DFT results

We ran DFT (r2SCAN) on Nb2Si (No. 140) and found that its density of electronic states g(E) within roughly 0.4 eV on either side of the Fermi level is 0.663 states/eV per atom.
When S substituting for C in Cr23C6 (Fm-3m) (1 in 6) is calculated with hybrid DFT (HSE06), the density of electronic states g(E) within roughly 0.4 eV on either side of the Fermi level is 0.521 states/eV per atom.